DFT (LDA) run on As2 Te1 Zn1 (space group R3m), under biaxial strain of +0.5% in the (0001) plane finished: mh* (harmonic average over directions) = 0.233 m_0, energy relative to the unstrained structure = 0.406 meV/atom, mean biaxial stress (tension positive) = 0.523 GPa
LAK run on MgHgZn2Te4 (space group Amm2) finished: mh* (harmonic average over directions) = 0.191 m_0
SCAN run on S1 Se5 Sn2 Ti1 (space group P3m1) finished: mh* (harmonic average over directions) = 0.917 m_0
mTASK run on AuScO2 (space group R-3m), on the lattice of AgScO2 finished: mh* (harmonic average over directions) = 0.430 m_0